hexagonal Ru in P6₃/mmc, no. 194, under uniaxial tension along [21̄1̄3], all other stress components relaxed | r²SCAN (remark: past the first instability in r2SCAN) | minimum Ru–Ru distance at maximum stress among atoms that are neighbors in the unstrained crystal 2.61 Å | length of the longest original Ru–Ru bond at the stress maximum 2.93 Å